First-principles data

When 2 H added to a regular As-As bond near the interface of Al₂O₃ on the As-terminated (001) face of In₀.₅Ga₀.₅As (1.2 Å into the In0.5Ga0.5As from interface 2, the lower As-terminated (001) face of In0.5Ga0.5As against Al2O3) is calculated with HISS (remark: one site in one model; a lower state of another sort isn't counted; not checked against measurements), the energy change upon passivation, with atoms supplied by or released as H₂ molecules and the Fermi energy at the center of the In₀.₅Ga₀.₅As bandgap (negative when exothermic) is -0.65 eV.